First-principles data

| crystal | space group | case | functional | remark | result |
|---|---|---|---|---|---|
| zinc blende AlAs | F4̄3m | tellurium-vacancy pair (Te_As–V_Al), q = -2 | r2SCAN | such values missed their lab check; one k-point can split like atoms by about 0.3 eV | initial-state chemical shift of the As 3d binding energy with respect to the defect-free host, averaged over 3 atoms located 2.8 Å from the center of the defect -1.44 eV |
| zinc blende GaAs | - | gallium-tellurium pair (Ga_As–Te_As), q = -1 | r2SCAN | such values missed their lab check; one k-point can split like atoms by about 0.3 eV | initial-state chemical shift of the As 3d binding energy with respect to the defect-free host, averaged over 2 atoms located 3.5 Å from the center of the defect -0.30 eV; initial-state chemical shift of the As 3d binding energy with respect to the defect-free host, averaged over 4 atoms located 5.3 Å from the center of the defect -0.36 eV; initial-state chemical shift of the As 3d binding energy with respect to the defect-free host, averaged over 2 atoms located 5.4 Å from the center of the defect -0.04 eV; initial-state As 3d core-level binding energy shift relative to the pristine crystal for an atom 6.0 Å from the defect center -0.38 eV |